{"formula": "O9Pb2V3", "sg": "Cc, monoclinic", "xc": "a learned potential, harmonic, on a structure that the potential relaxed and DFT didn't", "MLIP-predicted lowest ω_opt(Γ) (< 0 if imaginary) [1/cm]": -16, "ω_max(Γ) (MLIP, no LO-TO splitting) [1/cm]": 979, "lowest phonon frequency at cell-doubling wavevectors from a machine-learning potential (negative if imaginary) [1/cm]": 15, "most negative phonon frequency (MLIP, 0 if no imaginary modes) [1/cm]": -16, "MLIP maximum phonon frequency [1/cm]": 982}
{"formula": "Ge7N10Sr", "sg": "Pc, monoclinic", "case": "element: Sr", "xc": "a learned potential, harmonic, on a structure that the potential relaxed and DFT didn't", "MLIP-predicted lowest ω_opt(Γ) (< 0 if imaginary) [1/cm]": 39, "ω_max(Γ) (MLIP, no LO-TO splitting) [1/cm]": 993, "lowest phonon frequency at cell-doubling wavevectors from a machine-learning potential (negative if imaginary) [1/cm]": 14, "most negative phonon frequency (MLIP, 0 if no imaginary modes) [1/cm]": 0, "MLIP maximum phonon frequency [1/cm]": 1016, "average phonon frequency from a machine-learning interatomic potential [1/cm]": 452}
{"formula": "BaO32Sr23Zr4", "sg": "Cmmm, orthorhombic", "xc": "a learned potential, harmonic, on a structure that the potential relaxed and DFT didn't", "MLIP-predicted lowest ω_opt(Γ) (< 0 if imaginary) [1/cm]": 54, "ω_max(Γ) (MLIP, no LO-TO splitting) [1/cm]": 582, "lowest phonon frequency at cell-doubling wavevectors from a machine-learning potential (negative if imaginary) [1/cm]": 49, "most negative phonon frequency (MLIP, 0 if no imaginary modes) [1/cm]": 0, "MLIP maximum phonon frequency [1/cm]": 583, "average phonon frequency from a machine-learning interatomic potential [1/cm]": 262}
{"formula": "As3Be2PSi2", "sg": "C2, monoclinic", "xc": "a learned potential, harmonic, on a structure that the potential relaxed and DFT didn't", "MLIP-predicted lowest ω_opt(Γ) (< 0 if imaginary) [1/cm]": 136, "ω_max(Γ) (MLIP, no LO-TO splitting) [1/cm]": 586, "lowest phonon frequency at cell-doubling wavevectors from a machine-learning potential (negative if imaginary) [1/cm]": 95, "most negative phonon frequency (MLIP, 0 if no imaginary modes) [1/cm]": 0, "MLIP maximum phonon frequency [1/cm]": 598, "average phonon frequency from a machine-learning interatomic potential [1/cm]": 331}
{"formula": "Mg8Cd16Zn7MnSe32", "sg": "I-4", "case": "element: Mn", "xc": "a learned potential, harmonic, on a structure that the potential relaxed and DFT didn't", "MLIP-predicted lowest ω_opt(Γ) (< 0 if imaginary) [1/cm]": 39, "ω_max(Γ) (MLIP, no LO-TO splitting) [1/cm]": 316, "lowest phonon frequency at cell-doubling wavevectors from a machine-learning potential (negative if imaginary) [1/cm]": 26, "most negative phonon frequency (MLIP, 0 if no imaginary modes) [1/cm]": 0, "MLIP maximum phonon frequency [1/cm]": 318, "average phonon frequency from a machine-learning interatomic potential [1/cm]": 153}
{"formula": "F24In7NaSi4", "sg": "P-43m, cubic", "xc": "a learned potential, harmonic, on a structure that the potential relaxed and DFT didn't", "MLIP-predicted lowest ω_opt(Γ) (< 0 if imaginary) [1/cm]": -71, "ω_max(Γ) (MLIP, no LO-TO splitting) [1/cm]": 771, "lowest phonon frequency at cell-doubling wavevectors from a machine-learning potential (negative if imaginary) [1/cm]": -70, "most negative phonon frequency (MLIP, 0 if no imaginary modes) [1/cm]": -71, "MLIP maximum phonon frequency [1/cm]": 792}
{"formula": "NbO12P3Sn", "sg": "R3c, rhombohedral", "xc": "a learned potential, harmonic, on a structure that the potential relaxed and DFT didn't", "MLIP-predicted lowest ω_opt(Γ) (< 0 if imaginary) [1/cm]": -52, "ω_max(Γ) (MLIP, no LO-TO splitting) [1/cm]": 1324, "lowest phonon frequency at cell-doubling wavevectors from a machine-learning potential (negative if imaginary) [1/cm]": -29, "most negative phonon frequency (MLIP, 0 if no imaginary modes) [1/cm]": -52, "MLIP maximum phonon frequency [1/cm]": 1324}
{"formula": "Bi3GaO18Si6", "sg": "P3, trigonal", "xc": "a learned potential, harmonic, on a structure that the potential relaxed and DFT didn't", "MLIP-predicted lowest ω_opt(Γ) (< 0 if imaginary) [1/cm]": 59, "ω_max(Γ) (MLIP, no LO-TO splitting) [1/cm]": 1104, "lowest phonon frequency at cell-doubling wavevectors from a machine-learning potential (negative if imaginary) [1/cm]": 20, "most negative phonon frequency (MLIP, 0 if no imaginary modes) [1/cm]": 0, "MLIP maximum phonon frequency [1/cm]": 1138, "average phonon frequency from a machine-learning interatomic potential [1/cm]": 473}
{"formula": "VO", "sg": "Pmmn", "xc": "a learned potential, harmonic, on a structure that the potential relaxed and DFT didn't", "MLIP-predicted lowest ω_opt(Γ) (< 0 if imaginary) [1/cm]": 429, "ω_max(Γ) (MLIP, no LO-TO splitting) [1/cm]": 429, "lowest phonon frequency at cell-doubling wavevectors from a machine-learning potential (negative if imaginary) [1/cm]": 133, "most negative phonon frequency (MLIP, 0 if no imaginary modes) [1/cm]": 0, "MLIP maximum phonon frequency [1/cm]": 502, "average phonon frequency from a machine-learning interatomic potential [1/cm]": 329}
{"formula": "Ag3PTe4", "sg": "Pmn21", "xc": "a learned potential, harmonic, on a structure that the potential relaxed and DFT didn't", "MLIP-predicted lowest ω_opt(Γ) (< 0 if imaginary) [1/cm]": 17, "ω_max(Γ) (MLIP, no LO-TO splitting) [1/cm]": 365, "lowest phonon frequency at cell-doubling wavevectors from a machine-learning potential (negative if imaginary) [1/cm]": -6, "MLIP maximum phonon frequency [1/cm]": 366}
{"formula": "BiC3Zr4", "sg": "P6_3/mmc, hexagonal", "xc": "a learned potential, harmonic, on a structure that the potential relaxed and DFT didn't", "MLIP-predicted lowest ω_opt(Γ) (< 0 if imaginary) [1/cm]": 47, "ω_max(Γ) (MLIP, no LO-TO splitting) [1/cm]": 603, "lowest phonon frequency at cell-doubling wavevectors from a machine-learning potential (negative if imaginary) [1/cm]": 25, "most negative phonon frequency (MLIP, 0 if no imaginary modes) [1/cm]": 0, "MLIP maximum phonon frequency [1/cm]": 617, "average phonon frequency from a machine-learning interatomic potential [1/cm]": 312}